Simulation summary

We ran HSE06 hybrid DFT on the (10-10) surface plane of Al6RuSi2 (P-62m, no. 189) (thickness t = 5.8 Å) and found that its work function is 4.00 eV.

We ran SevenNet-0 (machine-learned potential) on F_i× in Tl2PdNaF6 (I4/mmm, no. 139) (30-atom supercell, referenced to the pure elements) (remark: doubtful) and found that its formation energy is -1.29 eV.

When CuBaSe2 (P4/nmm, no. 129) is calculated with r²SCAN+SOC, the density of states within about 0.2 eV of the Fermi level is 0.336 states/eV per atom.

When CaMgY2 (P4/mmm) is calculated with DFT (PBEsol) (remark: without LO-TO splitting), the highest zone-center phonon frequency is 238 cm⁻¹.

We ran r²SCAN+D3(BJ) on indium monoselenide (C2/m, no. 12) and found that its volume is 29.7 Å³ per atom.

We ran HSE12 on Pd5MgTe (P4/mmm, no. 123) and found that its density of states within about 0.4 eV of the Fermi level is 0.203 states/eV per atom.

We ran HSE06 hybrid DFT on the (101) surface plane of TiY8 (I4/mmm, no. 139) (thickness t = 8.8 Å) and found that its calculated band gap is 0.00 eV.

When ZrNi4Ga (F-43m) is calculated with MS0, the density of states within about 0.4 eV of the Fermi level is 0.718 states/eV per atom.